Calculations on ordered Ga<sub>0.75</sub>Al<sub>0.25</sub>N (space group Pmn2<sub>1</sub>, #31) with hybrid DFT (HSE06) yield a theoretical band gap of 3.79 eV. Experiment gives Ga0.75Al0.25N (alloy) an optical gap of 4.2 eV (film, nanostructure, 10 K, approximate absorption edge, waveguide layer in GaN quantum dot heterostructure, photoluminescence excitation).
Calculations on LuRbCs<sub>2</sub>H<sub>6</sub> (space group Amm2, #38) with DFT (r2SCAN) yield a theoretical band gap of 2.62 eV.
With hybrid DFT (HSE06), we obtain for CdPbTeO<sub>6</sub> (space group P312, #149) a theoretical band gap of 2.18 eV.
With DFT (r2SCAN), we obtain for Ta<sub>4</sub>Hf<sub>3</sub>ScBa<sub>8</sub>O<sub>24</sub> (space group P4/mmm, #123) a theoretical band gap of 0.00 eV.
With hybrid DFT (HSE06), we obtain for HfSc<sub>14</sub>MnO<sub>24</sub> (space group P-1, #2) a theoretical band gap of 3.85 eV.
With DFT (r2SCAN), we obtain for NiCuZn2 (space group Fm-3m) a theoretical band gap of 0.00 eV.
With DFT (r2SCAN), we obtain for Y<sub>3</sub>Ba<sub>2</sub>Ge<sub>4</sub> (space group Pnma, #62) a theoretical band gap of 0.00 eV.
With hybrid DFT (HSE06), we obtain for Mg3BSb3 (space group P63/m) a theoretical band gap of 1.48 eV.